Task: estimate the r²SCAN on HSE06 geometries result for N on O's site next to P on Si's site in HfSiO4 in I41/amd (charge +1, spin 1/2, about Cs symmetry).
Answer: total spin-up minus spin-down population of the Hf atoms -0.02 electrons, total spin-up minus spin-down population of the N atoms 0.81 electrons, total spin-up minus spin-down population of the O atoms 0.20 electrons, total spin-up minus spin-down population of the P atoms 0.01 electrons and total spin-up minus spin-down population of the Si atoms 0.00 electrons

Q: What does DFT-HSE06 give for an Agᵢ center in zinc blende ZnTe (atoms exchanged with reservoirs of the pure elements) (remark: a lower state may be missing; not checked against measurements)?
A: The midgap formation energy is 1.45 eV, the stable charge state q at midgap EF is 1 e and the energy of formation for net charge +1 with the electron chemical potential at the VBM is 0.29 eV.

Q: What does DFT-PBEsol give for the band of the Ru-O stretch of O bonded to Mo and Ru (mixed with the Mo-Cl stretch of Cl bonded to Mo; one mode per cell) at the reacting site after the step MoO2Cl2 → MoOCl2* + O* on bare Ru(0001) (1.0 nm² cell) (remark: the product may have lower forms)?
A: The average length of the bonds undergoing the stretching vibration is 2.075 Å.

Q: What does ωB97X-D3(BJ) give for the product complex of the gas-phase ligand exchange Ni(CH2CHCH2)Cp + GeH4 → NiHCp + GeH3CH2CHCH2 (spin multiplicity 1)?
A: The entropy minus the summed entropies of the isolated reactants, all at 1 bar and 298 K is -144.0 J/(mol K) and the overall charge on the first reactant's atoms by Hirshfeld (stockholder) partitioning is -0.01 e.

Task: estimate the r²SCAN with a full core hole result for an O atom (neighbours Zn at 2.04 Å (which has 5 O), In at 2.10 Å (5 O), In at 2.18 Å (5 O), In at 2.28 Å (5 O); 2.36 Å from the defect) at an O vacancy (charge +2; the missing O was bonded to 4 In; nearest metals In at 2.3 Å, In at 2.4 Å, In at 2.5 Å, In at 2.6 Å and Ga at 3.5 Å) in a-In–Ga–Zn–O with cation ratio In:Ga:Zn = 3:1:2 (remark: such values missed their lab check; a learned potential made the glass).
Answer: O K-edge XAS onset shift vs. the same atom in the defect-free structure -0.24 eV and centre-of-gravity shift of the O K-edge absorption spectrum with respect to the same atom in the defect-free cell -0.14 eV

Task: estimate the PBEsol on r²SCAN+rVV10 geometries result for a short-circuited Ru(0001)/HfO₂(111)/Ru(0001) capacitor with a polar Pca2_1 film (6 cation planes thick, hcp Ru strained to fit the film, abrupt single-domain model, polarization counted from cubic fluorite, with 1/2 O removed and 1/2 N added for each outermost cation at its top interface, at the top electrode) (remark: the same calculation in r2SCAN+rVV10 missed its lab check; includes any change in the interface's bonding).
Answer: Φn(P away from electrode) − Φn(P toward electrode) 0.10 eV

Q: What does ωB97M-V/C-PCM//B3LYP-D4 give for the breaking of the Si-N bond of the SiN_x model cluster Si(NH₂)₃-NHSiH₃ by the H₃PO₄/H₃O⁺ pair in water (associative mechanism, 3 additional explicit waters, preformed etchant complex at 1 mol/L) (remark: this method missed its lab check)?
A: The G(INT3, adduct) − G(separated reactants) at 25 °C is -106.8 kJ/mol, the ΔG_TS4 relative to the sum of the isolated reactants (transfer of 2 H, T = 25 °C) is -108.5 kJ/mol, the Gibbs energy of the hydrogen-transfer transition state TS5 referenced to infinitely separated reactants at 25 °C is -115.3 kJ/mol and the Gibbs energy of the sixth activated complex (Si-N cleavage) minus the summed Gibbs energies of the isolated reactants at 25 °C is -95.0 kJ/mol.

Q: What does rev-vdW-DF2//r²SCAN+rVV10 give for the reaction O-Ni(acac)* + H2O + H2O → O-Ni(OH)* + Hacac + H2O (co-reactant's ligand exchange; following O-H* + Ni(acac)2 → O-Ni(acac)* + Hacac; the grafted Ni is bonded to one O and one OH of the surface) on α-cristobalite SiO2(101) with 4.9 single silanols per nm² (1.63 nm² cell) (remark: r2SCAN+rVV10 missed its lab check on barriers; no saddle was found)?
A: The activation barrier relative to the adsorbed state is 2.25 eV.

Task: estimate the HSE06 on r²SCAN geometries result for a Zn atom (bonded to 4 O; to 5 O without the defect; 3.92 Å from the defect) at interstitial H (charge -1; as H on metal; nearest metals Ga at 1.9 Å, In at 1.9 Å, Ga at 3.0 Å, Ga at 3.2 Å and Ga at 3.3 Å) in amorphous In-Ga-Zn oxide (In:Ga:Zn = 2:3:1) (remark: such values missed their lab check; a learned potential made the glass; usually not the lowest form at this charge).
Answer: ⁶⁷Zn C_Q -24.2 MHz

Task: estimate the DFT-r2SCAN result for Zn replacing Hf near the interface of an amorphous HfO₂ layer on amorphous InGa₃Zn₂O₈ (d = 2.5 Å from interface 2 into a-HfO₂, local coordination 6 × O) (remark: one site in one model; the glass itself may hold the carrier; includes a wider rearrangement of the stack; involves a charge at which the stack's own anions bond to each other; not converged with the cell's size; the same calculation in HSE06 missed its lab check).
Answer: ε(+2/0) − E_VBM, a-InGa₃Zn₂O₈ 0.29 eV and ε(0/-2) − E_VBM, a-InGa₃Zn₂O₈ 0.81 eV

Q: What does HSE06-D3(BJ)//r²SCAN+rVV10 give for the etch step *Ga + *SbH2 + HF(g) → *Ga-F + SbH3(g) (HF turning SbH2 into SbH3; once the site has reacted with 2 HF) on clean GaSb(110) slab (surface area of 1.58 nm² per cell) (remark: not checked against measurements; other bonds change too; the reference surface relaxed to a lower form)?
A: The reaction energy from the separated reactants to the separated products, at the best site found is 0.56 eV.

Q: What does r²SCAN ΔSCF on HSE06 geometries give for an O atom (bonded to 3 Zr at 2.02 to 2.65 Å; 5.3 Å from the defect's centre; 5.2 Å into the amorphous ZrO2 from the other interface) at an O vacancy (charge +2; 1.8 Å into the amorphous ZrO2 from the interface) in a stack of amorphous ZrO2 on amorphous Al2O3 (remark: atoms' shifts narrowly missed their lab check; one small model of the interface; includes a wider rearrangement of the stack)?
A: The core-level shift (CLS) of O 1s from its mean binding energy inside the pristine (defect-free) amorphous ZrO₂ is 0.20 eV.

Task: estimate the r²SCAN+rVV10 on rescaled rev-vdW-DF2 geometries result for Pd substituting for one Al atom at a depth of 2.1 Å in Al/Co-terminated CoAl(110) (remark: the same calculation in rev-vdW-DF2 missed its lab check on pure metals; the slab may have a lower magnetic state; magnetic, but relaxed without spin).
Answer: ΔE_sub (Pd from Pd(s), Al to Al(s)) 2.42 eV and segregation energy relative to the equivalent site 4.1 Å below the surface (negative if this site is favored) -0.11 eV

Q: What does RPBE//rev-vdW-DF2 give for the surface step SiHOC(CF₃)(CHC(CF₃)(O))* → SiOC(CF₃)(CHC(CF₃)(O))* + H* on the Ir(100) surface (remark: not checked against measurements)?
A: The ΔE of reaction with adsorbates at infinite separation is -0.54 eV.

Task: estimate the transition-state theory on HSE06//r²SCAN+rVV10 with r²SCAN+rVV10's prefactor result for an isolated Mn adatom on monolayer WS₂ under 3% biaxial tensile strain (remark: the same calculation in r2SCAN+rVV10 missed its lab check on barriers; the program warned about an electronic state; may depend on the cell and k-mesh; functionals disagree on its spin).
Answer: rate constant k_hop(25 °C) per path, easiest direction 5.3e+08 s⁻¹, rate constant k_hop(100 °C) per path, easiest direction 3e+09 s⁻¹, rate constant k_hop(250 °C) per path, easiest direction 2.2e+10 s⁻¹ and rate constant k_hop(400 °C) per path, easiest direction 6.5e+10 s⁻¹

Task: estimate the RPBE on r²SCAN geometries result for Ti vacancy hopping in titanium monosilicide in Pnma (self-diffusion, lattice parameters b < c < a) (remark: not checked against measurements; activation energies built on it missed their lab check).
Answer: migration energy for three-dimensional diffusion 3.30 eV

Q: What does transition-state theory on r²SCAN+rVV10 give for Ir_1 on monolayer MoS₂ (remark: this method missed its lab check on barriers; the prefactor is assumed, and may be tenfold off)?
A: The rate constant k_hop(25 °C) per path, easiest direction is 2.6e-06 s⁻¹, the rate constant k_hop(100 °C) per path, easiest direction is 0.016 s⁻¹, the rate constant k_hop(250 °C) per path, easiest direction is 370 s⁻¹ and the rate constant k_hop(400 °C) per path, easiest direction is 100000 s⁻¹.

Q: What does rev-vdW-DF2 give for an adsorbed H atom on the Al-terminated Al₃Ta(110) surface precovered with 3.6 N(CH₃)₂/nm² (in-plane cell area 1.4 nm²)?
A: The d_min(H–Ta), adsorbate H to surface Ta is 1.83 Å and the d_min(H–Al), adsorbate H to surface Al is 1.90 Å.

Task: estimate the LAK on r²SCAN geometries result for an In atom (bonded to 4 O; to 5 O without the defect; 2.46 Å from the defect) at an O vacancy (charge +2; the missing O was bonded to 2 In and 1 Zn; nearest metals In at 2.3 Å, In at 2.5 Å, Zn at 2.8 Å, Ga at 2.9 Å and Ga at 3.0 Å) in amorphous In-Ga-Zn oxide (In:Ga:Zn = 2:1:3) (remark: such values missed their lab check, which had only other elements; a learned potential made the glass).
Answer: nuclear quadrupole interaction constant C_Q(¹¹⁵In) 240 MHz

Q: What does HSE06 on r²SCAN geometries give for an O atom (bonded to 2 In, 1 Ga and 1 Zn; 3.01 Å from the defect) at an O vacancy (charge +2; the missing O was bonded to 4 In; nearest metals In at 2.2 Å, In at 2.4 Å, In at 2.5 Å, In at 2.7 Å and In at 3.6 Å) in amorphous In-Ga-Zn oxide (In:Ga:Zn = 4:1:1) (remark: such values missed their lab check; a learned potential made the glass)?
A: The electric quadrupole coupling constant C_Q of the O-17 nucleus is 2.91 MHz.

Task: estimate the r²SCAN+rVV10 result for a free-standing (111)-cut slab of CaF₂-type CeO₂ (Fm-3m) containing 5 cation planes (clean slab with optimized in-plane lattice vectors, areas as cleaved) (remark: not checked against measurements).
Answer: average bond distance in metal layer 1 counting inward from the surface (mean of top and bottom) 2.327 Å, average bond distance in metal layer 2 counting inward from the surface (mean of top and bottom) 2.336 Å and average bond distance in metal layer 3 counting inward from the surface (mean of top and bottom) 2.338 Å

Task: estimate the optB88-vdW on rev-vdW-DF2 geometries result for an ordered monolayer of the carboxylic acid C8H8O2 (R-COOH → RCOO* + ½ H2, R = benzyl) on clean Co(0001) (2-molecule cell, 4.76 molecules/nm²) (remark: not checked against measurements).
Answer: grafting energy per molecule from the vapour onto the ungrafted surface (favourable when negative) -1.66 eV

Q: What does HSE06 ΔSCF on r²SCAN geometries give for a Be(C) center in 4H-silicon carbide in P6₃mc (4H polytype, charge +4, on the C site with 4 Si at 1.89 Å, atom: Si with 3 C at 1.82 to 1.89 Å and 1 Be at 2.32 Å, 2.1 Å from the defect) (remark: such values missed their lab check; the frozen core may make Si's shifts 10 to 20% too large)?
A: The Si 2p core-level shift relative to the same site in the perfect crystal is 1.97 eV and the Si 2p core-level shift with respect to the site-averaged pristine bulk value is 1.99 eV.

Q: What does binary-encounter-Bethe (BEB) theory on G0W0 levels//ωB97X-D3(BJ) give for gaseous Te(NHMe)2 (name: bis(methylamido)tellurium) (remark: not checked against measurements)?
A: The ionization rate constant Kiz for Maxwellian electrons at Te = 2 eV is 1.1e-15 m³/s, the ionization rate constant Kiz for Maxwellian electrons at Te = 3 eV is 6.4e-15 m³/s, the ionization rate constant Kiz for Maxwellian electrons at Te = 5 eV is 3.2e-14 m³/s and the ionization rate constant Kiz for Maxwellian electrons at Te = 10 eV is 1.4e-13 m³/s.

Task: estimate the DFT-r2SCAN result for a Zn atom (bonded to 4 O; 3.38 Å from the defect) at interstitial H (charge -1; as H on metal; nearest metals Zn at 1.7 Å, Ga at 1.8 Å, Ga at 2.7 Å, Zn at 2.8 Å and Zn at 3.0 Å) in amorphous gallium-zinc oxide (1:2 Ga:Zn) (remark: not checked against measurements; a learned potential made the glass; usually not the lowest form at this charge; includes a lasting rearrangement of the glass; without the cell's charged background, about 0.2 eV higher per unit of positive charge; with the core hole its sign may differ).
Answer: initial-state contribution to the Zn 1s binding energy shift from the average over Zn atoms in the defect-free film -0.45 eV and initial-state Zn 1s core-level shift (CLS) from the same atom's binding energy in the pristine structure -0.03 eV

Q: What does DFT-HSE06 give for an O vacancy with added F near the interface of nitrided SiO2 on the polar faces of 4H-SiC (0.6 Å from interface 2 on the nitrided amorphous SiO₂ side, C face (000-1) of 4H-SiC) (remark: one site in one model; its depth differs with its charge; this method missed its lab check)?
A: The C-13 Fermi-contact coupling constant of the atom with the highest spin density, charge state 0 is 105.9 MHz.

Task: estimate the r²SCAN on HSE06 geometries result for Zr(Al)-Ca(Al) in α-aluminium oxide (charge +2, spin 1, about C1 symmetry, nucleus: O with 3 Al at 1.87 to 1.94 Å, 1 O at 2.13 Å and 1 Ca at 2.14 Å, 2.13 Å from the atom with the most spin).
Answer: ¹⁷O quadrupole coupling constant -6.18 MHz and Voronoi spin population of the atom 0.413 electrons

Task: estimate the r²SCAN with a full core hole result for an O atom (neighbours Ga at 1.85 Å (which has 4 O), Ga at 1.87 Å (4 O), In at 2.21 Å (5 O); 2.94 Å from the defect) at an O vacancy (charge 0; the missing O was bonded to 2 In and 1 Ga; nearest metals Ga at 1.8 Å, In at 1.8 Å, In at 2.7 Å, Ga at 2.9 Å and Zn at 3.3 Å) in low-density amorphous InGaZnO₄ (5.53 g/cm³) (1 eV broadening, energies calibrated against the measured ZnO peak) (remark: not checked against measurements; a learned potential made the glass).
Answer: O K-edge XAS peak cross-section (1st of 4 peaks) 1.22 Mb, σ_peak (O K-edge, 2nd of 4 peaks) 0.71 Mb, maximum cross-section of the 3rd of 4 peaks in the O K-edge absorption spectrum 0.52 Mb and absolute height of the 4th of 4 oxygen K-edge XAS peaks 0.46 Mb

Task: estimate the PBE0-D3(BJ)/SMD//B3LYP-D4 result for the cleavage of the In–O bond by HCl in water for the InF₂(H₂O)-OIn(OH)₂(H₂O) cluster model of In₂O₃ (route starting with metal binding of the new group, in 1 M pre-associated etchant with 3 extra explicit solvent waters) (remark: this method missed its lab check; includes the metal's uptake of water; the metal may hold too few waters; forms with a further bridge, which can be much lower, were left out).
Answer: ΔG of TS1 for In-Cl bond formation at 25 °C with respect to the separate reactants -63.8 kJ/mol, Gibbs free energy change from the separated reactants to the bond-intact intermediate bearing a new non-water ligand on the metal center at 25 °C -108.0 kJ/mol, free energy of the second transition state (In–O bond breaking) relative to the isolated reactants at 25 °C -76.4 kJ/mol and Gibbs free energy of the product complex relative to the separated reactants at 25 °C -90.3 kJ/mol

Task: estimate the DFT-r2SCAN result for phosphorus at the coincidence-lattice interface of iridium (111) with the aluminum-terminated (0001) face of α-phase Al₂O₃ (solute at its lowest-energy site, one per 0.77 nm², with Al₂O₃ strained -1.1% and -1.1% to fit a 3:1 surface-cell match at 30° rotation) (remark: an idealized interface, with no sites tried inside the Al2O3).
Answer: minimum P-Ir distance from the solute 2.39 Å, minimum P-O distance from the solute 2.90 Å, minimum P-Al distance from the solute 2.93 Å, Bader charge of the P solute 0.07 e and Voronoi volume of the P solute 14.1 Å3

Task: estimate the r²SCAN ΔSCF on r²SCAN+rVV10 geometries result for a surface Zr atom (bonded to 6 O, and to O of the adsorbate; 1.3 Å below the adsorbate-free surface's top heavy atom) beside intact adsorbed H2O on clean (-111) face of ZrO₂ in the monoclinic phase (adsorption density 0.75 nm⁻²) (remark: its lab check passed, but had no case like this; its calibration, in a metal, may not carry over; at best metastable, as a reacted form is lower; less sure for a transition metal in a compound).
Answer: EB(Zr 3d5/2) (adsorbate-free surface E_vac = 0, calibrated to one experimental line) 186.81 eV

Q: What does PBE0-D3(BJ)//ωB97X-D3(BJ) give for the homogeneous gas-phase protolytic reaction between In(CH₃)₃ and CH₃SH producing In(CH₃S)(CH₃)₂ and CH₄?
A: The ΔHr(T = 298 K) is -118.4 kJ/mol.